{"compound": "third transition state in the aqueous cleavage of the Si-O bond of SiF2-O in the ring SiF2O(SiH2O)2 (a cluster model of strained SiO2) by F⁻", "system": "3 further explicit waters, etchant at 1 mol/L, associative path; at this point: Si-O breaks and 3 H transfers", "method": "B3LYP-D4/C-PCM", "Si–O_LG distance (LG: leaving group) [angstrom]": 1.850, "imag. freq. (abs. value) [cm-1]": 551}
{"compound": "substrate-free Hf0.5Zr0.5O2 film 6 cation layers thick, cut parallel to the (110) plane of the tetragonal P42/nmc crystal", "system": "3.6 × 3.6 × 5.2 Å cell setting, Hf/Zr ordered in alternate layers, 2 O removed per 26 Å² of each surface and 2 F added per atom removed", "method": "one-shot HSE06 on r2SCAN+rVV10 orbitals and geometries", "remark": "not checked against measurements", "bulk energy of the parent phase with respect to monoclinic P21/c bulk [meV per cation]": 125.9}
{"compound": "amorphous InGaZnO_x (In/Ga/Zn molar ratio 5/1/3)", "system": "O vacancy (charge +1; the missing O was bonded to 2 In, 1 Ga and 1 Zn; nearest metals Ga at 1.8 Å, Zn at 2.0 Å, In at 2.5 Å, In at 3.0 Å and Ga at 3.5 Å)", "method": "HSE06 on r2SCAN geometries", "remark": "not checked against measurements; a learned potential made the glass; this form is never the stable one in HSE06", "standard deviation of the full EPR spectrum due to In, Ga and H hyperfine splittings [mT]": 56.5, "rms width of the whole ESR spectrum from In, Ga and H hyperfine coupling with the dominant nucleus omitted [mT]": 5.9, "normalized participation ratio of the spin density (~170-atom cell)": 0.038}
{"compound": "diamond cubic Si", "space_group": "Fd-3m", "system": "hafnium in an interstitial position (Hf_i), total spin moment of 3 μB in the +1 charge state and 2 μB in the 0 charge state", "method": "r2SCAN", "remark": "the spin is unsure; such values missed their lab check", "emission FWHM at 0 K for electron capture in charge state +1 [eV]": 0.08, "emission bandwidth at 0 K for hole capture by a center of charge 0 [eV]": 0.09}
{"compound": "one W atom on substrate-free graphene with a complex of one C vacancy and 3 N substitutionals on its rim sites", "method": "RPBE on r2SCAN+rVV10 geometries", "remark": "not checked against measurements; a trap on the path costs more to leave; leaving the opening costs more", "barrier to cross the sheet from its landing position [eV]": 2.21}
{"compound": "low-density non-crystalline InGaZnO4 (mass density 4.75 g/cm³)", "system": "In atom (neighbours O at 2.03, 2.07, 2.11, 2.23 and 2.40 Å; nearest metal Ga at 3.02 Å), pristine, quenched model 1", "method": "LAK ΔSCF on r2SCAN geometries", "remark": "not checked against measurements; a learned potential made the glass", "In 3d XPS binding energy shift vs. the mean over In atoms in the defect-free film [eV]": 0.00}
{"compound": "ZrO2:(La,Cl) in the polar Pca2₁ phase, 3.12% cation-site La and 1.56% anion-site Cl", "system": "fully relaxed (zero stress), one Zr31LaO63Cl SQS realization, single ferroelectric domain, Voigt axes 1 ∥ long lattice vector and 3 ∥ P counted from fluorite", "method": "LDA", "remark": "not checked against measurements", "elastic stiffness C11 [GPa]": 378, "elastic stiffness C22 [GPa]": 370, "elastic stiffness C33 [GPa]": 355, "elastic stiffness C23 [GPa]": 127, "elastic stiffness C13 [GPa]": 118, "elastic stiffness C12 [GPa]": 159}
{"compound": "the reaction 3 MoH2Cp2(g) + SiCl4(g) + 8 H2(g) → Mo3Si(s) + 3 CpH(g) + 15/2 C2H4(g) + 4 HCl(g)", "method": "optB88-vdW//rev-vdW-DF2", "remark": "this method missed its lab check, putting depositions too far uphill", "electronic reaction energy ΔEr [eV]": 2.01, "reaction Gibbs energy at 200 °C with all gaseous species at partial pressures of 1 bar [eV]": -0.27, "reaction Gibbs energy at 300 °C with all gaseous species at partial pressures of 1 bar [eV]": -0.97, "reaction Gibbs energy at 400 °C with all gaseous species at partial pressures of 1 bar [eV]": -1.62}
{"compound": "isolated neutral Au–Bi diatomic system", "system": "lowest-energy electronic solution found, head-on encounter, energy as ECM", "method": "scalar-relativistic PBE0", "remark": "not checked against measurements", "closest-approach distance at 300 eV [angstrom]": 1.071, "closest-approach distance at 1000 eV [angstrom]": 0.812, "closest-approach distance at 3000 eV [angstrom]": 0.608}
{"compound": "5-layer stack of WSe2 in AbA BcB CbC BaB AbA stacking", "system": "bottom-up stacking notation, uppercase anions", "method": "r2SCAN+rVV10", "remark": "not checked against measurements", "valence-band maximum (VBM) at Γ vs. vacuum above the slab [eV]": -5.098, "layer-projected weight of the valence band maximum (VBM) on layer 1 from the bottom [%]": 2, "layer-projected weight of the valence band maximum (VBM) on layer 2 from the bottom [%]": 15, "layer-projected weight of the valence band maximum (VBM) on layer 3 from the bottom [%]": 34, "layer-projected weight of the valence band maximum (VBM) on layer 4 from the bottom [%]": 38, "layer-projected weight of the valence band maximum (VBM) on layer 5 from the bottom [%]": 10}
{"compound": "β-Si3N4(0001) surface with 6.0 NH2 and 6.0 NH groups per nm²", "system": "C atom (in C4H12NSi; bonded to 3 H and N; one of 2 alike) of the adsorbed product of the step N-H* + SiMe2(NMe2)2 → N-SiMe2(NMe2)* + HNMe2, areal coverage of 0.67 per square nanometer", "method": "r2SCAN ΔSCF on r2SCAN+rVV10 geometries", "remark": "not checked against measurements; the product may have lower forms", "carbon 1s core-level shift (CLS) vs. the C atom with 3 H and one N as nearest neighbours in the free SiMe2(NMe2)2 molecule [eV]": -1.01, "initial-state contribution to the C 1s core-level shift relative to C bonded to 3 H and N in gas-phase SiMe2(NMe2)2 [eV]": -0.10, "final-state contribution to the C 1s binding-energy shift relative to C bonded to 3 H and N in gas-phase SiMe2(NMe2)2 [eV]": -0.91}
{"compound": "wurtzite InN", "space_group": "P6_3mc", "system": "oxygen-for-nitrogen substitution (ON), defects of charge +1 at 1×10²⁰ cm⁻³, 300 K, single-mode relaxation time approximation, no scattering by free electrons or holes", "method": "PBEsol (partly with r2SCAN force constants) + T-matrix and Boltzmann transport", "remark": "the same calculation in r2SCAN missed its lab check on dopants that give free carriers; the defect's scattering is probably a little low; the host's gap nearly or wholly closes in this functional", "upper cutoff frequency for 50% of the cumulative phonon thermal conductivity [THz]": 2.2, "phonon mean free path at 50% cumulative thermal conductivity [nm]": 240}